Q: What does r²SCAN give for an O atom (neighbours Zn at 2.04 Å (which has 4 O), In at 2.17 Å (5 O), In at 2.22 Å (5 O), In at 2.30 Å (4 O); 2.48 Å from the defect) at an O vacancy (charge +1; the missing O was bonded to 3 In; nearest metals In at 2.1 Å, In at 2.3 Å, In at 2.4 Å, Ga at 3.6 Å and Zn at 3.7 Å) in InGaZnO4 in a low-density amorphous state at 5.53 g/cm³ (remark: a learned potential made the glass; this form is never the stable one in HSE06)?
A: The s-like net spin within the atom's PAW radius is 0.011 electrons and the p contribution to the atom's net spin in its projector augmented-wave (PAW) sphere is 0.061 electrons.